Ca<sub>2</sub>MnI<sub>6</sub> in R-3, No. 148, 2D form, 1 layer; optB88-vdW; ionization potential 6.13 eV